mBEEF gives Ca3Mg2In3 in Immm (remark: doubtful: it includes the strain energy of another functional's geometry) a formation energy from the elements of -0.4 eV atom⁻¹.